Simulation summary

ordered MgSn0.5Si0.5As2 [No. 82], +2% biaxial strain in (100), no Poisson relaxation by DFT (PBEsol) → optical absorption threshold at 10 per micron 1.675 eV, reflectance (589 nm) 41.70 %, refractive index at a wavelength of 589 nm 3.869, extinction coefficient k at 589 nm 1.684, refractive index at a wavelength of 193 nm 1.107, extinction coefficient k at 193 nm 2.360
beta-SnS, under uniaxial strain of +1.6% in the [010] direction by HSEsol → optical absorption threshold at 10 per micron 1.619 eV, reflectance (589 nm) 47.07 %, refractive index at a wavelength of 589 nm 4.957, extinction coefficient k at 589 nm 1.405, refractive index at a wavelength of 193 nm 1.353, extinction coefficient k at 193 nm 2.151 [lab value: unstrained SnS (orthorhombic): refractive index 3.6 (single crystal, infrared, extrapolated to zero wavelength, excluding lattice and free-carrier parts, infrared reflection)]
chalcopyrite AgGaS2 [I-42d] by SCAN → optical absorption threshold at 10 per micron 2.895 eV, reflectance (589 nm) 22.46 %, refractive index at a wavelength of 589 nm 2.792, extinction coefficient k at 589 nm 0.155, refractive index at a wavelength of 193 nm 2.562, extinction coefficient k at 193 nm 1.574 [lab value: refractive index 2.4 (chalcopyrite, mid-infrared)]
Cd4Hf3SnO12 [No. 2], under uniaxial strain of -3% in the [001] direction by DFT (PBEsol) → optical absorption threshold at 10 per micron 3.720 eV, reflectance (589 nm) 16.75 %, refractive index at a wavelength of 589 nm 2.385, extinction coefficient k at 589 nm 0.001, refractive index at a wavelength of 193 nm 2.394, extinction coefficient k at 193 nm 1.415
Hf2SiGeO8 [I-4m2] by TPSS → optical absorption threshold at 10 per micron 5.618 eV, reflectance (589 nm) 11.98 %, refractive index at a wavelength of 589 nm 2.059, extinction coefficient k at 589 nm 0.000, refractive index at a wavelength of 193 nm 2.653, extinction coefficient k at 193 nm 1.031
InB3AsSb3 [No. 38] by DFT (r2SCAN) → optical absorption threshold at 10 per micron 2.191 eV, reflectance (589 nm) 37.04 %, refractive index at a wavelength of 589 nm 4.068, refractive index at a wavelength of 193 nm 1.294, extinction coefficient k at 193 nm 2.761
Ca5Bi2O2 [No. 123], (001) biaxial strain, ε = +3.6% by DFT (PBEsol) → optical absorption threshold at 10 per micron 1.506 eV, reflectance (589 nm) 32.79 %, refractive index at a wavelength of 589 nm 3.251, extinction coefficient k at 589 nm 1.130, refractive index at a wavelength of 193 nm 0.978, extinction coefficient k at 193 nm 1.531
K2RbAsF6 [Fm-3m] by DFT (PBEsol) → optical absorption threshold at 10 per micron 4.165 eV, reflectance (589 nm) 5.613 %, refractive index at a wavelength of 589 nm 1.621, extinction coefficient k at 589 nm 0.000, refractive index at a wavelength of 193 nm 1.486, extinction coefficient k at 193 nm 0.051
Ba2MgSeO6 [Fm-3m] by GW (G0W0 from r2SCAN) → optical absorption threshold at 10 per micron 5.120 eV, reflectance (589 nm) 10.48 %, refractive index at a wavelength of 589 nm 1.958, extinction coefficient k at 589 nm 0.000, refractive index at a wavelength of 193 nm 2.034, extinction coefficient k at 193 nm 0.173
Zn8S5Se2Te [P3m1], +1.5% biaxial strain in the (0001) plane, other dimensions held by DFT (r2SCAN) → optical absorption threshold at 10 per micron 3.410 eV, reflectance (589 nm) 21.02 %, refractive index at a wavelength of 589 nm 2.692, extinction coefficient k at 589 nm 0.049, refractive index at a wavelength of 193 nm 2.228, extinction coefficient k at 193 nm 2.176
PbGe2Si5 [No. 25], 2 GPa by TASK → optical absorption threshold at 10 per micron 2.293 eV, reflectance (589 nm) 37.79 %, refractive index at a wavelength of 589 nm 4.168, refractive index at a wavelength of 193 nm 1.311, extinction coefficient k at 193 nm 2.875
Na3CrH6 [C2/m], -0.5% biaxial strain in the (001) plane by DFT (PBEsol) → optical absorption threshold at 10 per micron 3.310 eV, reflectance (589 nm) 12.54 %, refractive index at a wavelength of 589 nm 2.096, extinction coefficient k at 589 nm 0.000, refractive index at a wavelength of 193 nm 1.715, extinction coefficient k at 193 nm 1.395
SrZrTeO6 [P312] by DFT (r2SCAN) → optical absorption threshold at 10 per micron 4.614 eV, reflectance (589 nm) 9.959 %, refractive index at a wavelength of 589 nm 1.922, extinction coefficient k at 589 nm 0.000, refractive index at a wavelength of 193 nm 2.154, extinction coefficient k at 193 nm 0.416
Pb3HgSe2Te2 [Amm2] by sX-LDA → optical absorption threshold at 10 per micron 1.446 eV, reflectance (589 nm) 50.76 %, refractive index at a wavelength of 589 nm 4.864, extinction coefficient k at 589 nm 2.264, refractive index at a wavelength of 193 nm 1.284, extinction coefficient k at 193 nm 1.559
wadsleyite (Mg2SiO4), 5 GPa by r2SCANh → optical absorption threshold at 10 per micron 8.183 eV, reflectance (589 nm) 5.827 %, refractive index at a wavelength of 589 nm 1.636, extinction coefficient k at 589 nm 0.000, refractive index at a wavelength of 193 nm 1.789, extinction coefficient k at 193 nm 0.000 [lab value: Mg2SiO4 (β, Imma) at ambient pressure: refractive index 1.702 (polycrystal, at 589 nm, mean index, very fine-grained pseudo-isotropic sample)]
ordered SnS0.5Te0.5 [No. 38] by SCAN+rVV10 → optical absorption threshold at 10 per micron 0.728 eV, reflectance (589 nm) 56.02 %, refractive index at a wavelength of 589 nm 3.521, extinction coefficient k at 589 nm 3.403, refractive index at a wavelength of 193 nm 0.912, extinction coefficient k at 193 nm 1.872
MgGa2Te4 [No. 111] by DFT (r2SCAN) → optical absorption threshold at 10 per micron 2.224 eV, reflectance (589 nm) 28.66 %, refractive index at a wavelength of 589 nm 3.250, extinction coefficient k at 589 nm 0.398, refractive index at a wavelength of 193 nm 1.567, extinction coefficient k at 193 nm 2.437
body-centered cubic Ag3PO4, +2.25% biaxial strain in (001), no Poisson relaxation by DFT (PBEsol) → optical absorption threshold at 10 per micron 3.402 eV, reflectance (589 nm) 15.11 %, refractive index at a wavelength of 589 nm 2.251, extinction coefficient k at 589 nm 0.196, refractive index at a wavelength of 193 nm 1.784, extinction coefficient k at 193 nm 0.947 [lab value: unstrained Ag3PO4 (cubic H2_1, P-43n): refractive index 1.975 (at 589 nm)]
SO3 [No. 14], (001) biaxial strain, ε = +1% by HSE06+D3(BJ) → optical absorption threshold at 10 per micron 8.416 eV, reflectance (589 nm) 5.705 %, refractive index at a wavelength of 589 nm 1.628, extinction coefficient k at 589 nm 0.000, refractive index at a wavelength of 193 nm 1.796, extinction coefficient k at 193 nm 0.000
wolframite-type NiWO4, (010) biaxial strain, ε = +2% by DFT (PBEsol) → optical absorption threshold at 10 per micron 2.290 eV, reflectance (589 nm) 29.12 %, refractive index at a wavelength of 589 nm 3.313, extinction coefficient k at 589 nm 0.309, refractive index at a wavelength of 193 nm 1.735, extinction coefficient k at 193 nm 1.149
Zn8SeTe7 [Pmm2] by optB88-vdW+U → optical absorption threshold at 10 per micron 2.391 eV, reflectance (589 nm) 30.87 %, refractive index at a wavelength of 589 nm 3.480, refractive index at a wavelength of 193 nm 1.389
Bi2InO4F [C2/m], +1.6% biaxial strain in the (001) plane, other dimensions held by DFT (r2SCAN) → optical absorption threshold at 10 per micron 3.721 eV, reflectance (589 nm) 17.66 %, refractive index at a wavelength of 589 nm 2.450, extinction coefficient k at 589 nm 0.000, refractive index at a wavelength of 193 nm 2.361, extinction coefficient k at 193 nm 1.521
LiCa2AgCl6 [No. 146], 1.5 GPa by LAK → optical absorption threshold at 10 per micron 5.837 eV, reflectance (589 nm) 7.924 %, refractive index at a wavelength of 589 nm 1.784, extinction coefficient k at 589 nm 0.000, refractive index at a wavelength of 193 nm 2.150, extinction coefficient k at 193 nm 0.349
Li9NS3 [No. 221] by LAK → optical absorption threshold at 10 per micron 4.825 eV, reflectance (589 nm) 12.12 %, refractive index at a wavelength of 589 nm 2.068, extinction coefficient k at 589 nm 0.000, refractive index at a wavelength of 193 nm 3.121, extinction coefficient k at 193 nm 1.022